Simulation summary

Crystal  Space group  Case  Method  Remark  Calculated band gap [eV]  observed
MgBa2TeO6  Fm-3m  on the lattice of MgPb2TeO6  r2SCAN  -  3.35  -
ordered Sn0.5Ge0.5O2  Cmmm, no. 65  -  GW (G₀W₀@PBE)  -  2.09  -
H2InFeS4  Pm  -  PBEsol  doubtful  0.00  -
Sc2Ge2Te5  P-3m1, no. 164  (0001) in-plane biaxial strain of +1.6%, no out-of-plane cell relaxation  r2SCAN  -  0.80  -
TaMo3As4  P-6m2, no. 187  +2% strain applied along the [0001] axis  PBEsol  -  0.00  -
Lu2Ni12P7  P-6  +3% biaxial strain in the (0001) plane  PBEsol  -  0.00  -
ZrS2 (zirconium disulfide)  P2_1/c, no. 14  -  HSE06@PBE  -  1.61  ZrS2 (1T, P-3m1): band gap 1.68 eV
HfSiC2  P3m1, no. 156  -  LDA  -  1.19  -
B3 aluminum arsenide  -  +4.5% strain applied along the [001] axis  GW (G₀W₀@PBE)  -  1.87  unstrained AlAs (F-43m): band gap 2.16 eV (298 K)
MgS (magnesium sulfide)  P6_3mc, no. 186  at 4.5 GPa  WC  -  3.63  -
ScInBi2O6  R3  -  HSE03  -  3.89  -
WS2 (tungsten disulfide)  -  two-dimensional crystal, biaxial in-plane strain ε = +0.5%  GLLB-SC  -  2.33  -
HgZn2S3  P3m1, no. 156  +1% equibiaxial strain in (0001)  SCAN  -  0.69  -
ordered Sn0.5Si0.5O2  Cmmm, no. 65  -3% equibiaxial strain in (001)  LDA (VWN)  -  2.58  -
ordered In0.5Al0.5N  P3m1, no. 156  -  PBE+D2  -  1.02  In0.5Al0.5N (alloy, wurtzite, P63mc): optical gap 2.56 eV (film, sputtered on sapphire, degenerate n-type 10^20-10^21 cm-3, Burstein-Moss shifted)
BaMgSn2O6  P4/mmm, no. 123  -  HSE06@PBE  -  2.97  -